First-principles data

Compound, Space group, Theory, Volume [Å³/atom]
SrGeF6, "Fm-3m, #225", r2SCAN, 18.6